DFT results

crystal  space group  theory  result
Pd5Fe4(211) surface  I4/mmm, no. 139  r2SCAN  work function 4.43 eV
YInSe2  R-3m  r2SCAN+rVV10  B_0 43 GPa